Computed values

SCAN+rVV10 predicts that CsNbI6 (R-3m, No. 166) has a formation energy of -1.02 eV/atom.

r²SCAN predicts that Mg3Hg2O5 (C2/m) has a formation energy of -1.76 eV/atom.

rVV10 gives Zr3S2Te4 (P3m1) a formation energy of -1.12 eV/atom.

GGA-PBEsol predicts that ScLuO3 (P-6m2) has a formation energy of -3.41 eV/atom.

optB86b-vdW gives Ba2IrBiO6 (P-1) (remark: doubtful: it includes the strain energy of another functional's geometry) a formation energy of -1.96 eV/atom.

HSE gives NbTaWMo (Pmmm, No. 47) a formation energy of -0.12 eV/atom.

BEEF-vdW gives Y2Sc2Ge2N (I4/mmm, No. 139) a formation energy of -1.17 eV/atom.

TM gives Nb4B2SnAs (P-6m2, No. 187) (remark: doubtful: it includes the strain energy of another functional's geometry) a formation energy of -0.68 eV/atom.

rVV10 gives MoPt (Pmma, No. 51) a formation energy of -0.30 eV/atom.

r²SCAN predicts that CdAlSbS (R3m) has a formation energy of -0.58 eV/atom.

SevenNet-0+D3(BJ) (machine-learned potential) predicts that InAl2As2Sb (Pm, No. 6) has a formation energy of -0.24 eV/atom.

GGA-PBEsol predicts that InAl6N7 (R3m) has a formation energy of -1.19 eV/atom.

Measurements on MgGeO3 (phase not stated) find a formation enthalpy of -1208.3 kJ/mol (298 K). GGA-PBEsol gives MgGeO3 (C2/m, No. 12) a formation energy of -2.20 eV/atom.

SCAN predicts that WTiC2 (Amm2, No. 38) (remark: doubtful: it includes the strain energy of another functional's geometry) has a formation energy of -0.18 eV/atom.

r²SCAN predicts that TaZn2Si (P4/mmm, No. 123) has a formation energy of -0.03 eV/atom.

LDA predicts that Ti2AgAl3 (P3m1, No. 156) (remark: doubtful: it includes the strain energy of another functional's geometry) has a formation energy of -0.10 eV/atom.

HSE gives LaYGeSe (R3m) (remark: doubtful: it includes the strain energy of another functional's geometry) a formation energy of -1.61 eV/atom.

HSE gives Ti3Co2Cu3 (P-62m, No. 189) a formation energy of -0.08 eV/atom.

HSE gives Cu2MgSiO4 (C2/m, No. 12) a formation energy of -1.91 eV/atom.

GGA-PBEsol gives Tl2LiAgThO4 (Cm, No. 8) a formation energy of -1.72 eV/atom.

BEEF-vdW gives BiSeO (I4/mmm) a formation energy of -0.81 eV/atom.

r2SCAN+SOC gives ZnTi5 (P-6m2) a formation energy of 0.00 eV/atom.

r²SCAN gives CrC (Cmcm, No. 63) a formation energy of 0.40 eV/atom.

r²SCAN gives Ba2SrO3 (Immm, No. 71) a formation energy of -2.86 eV/atom.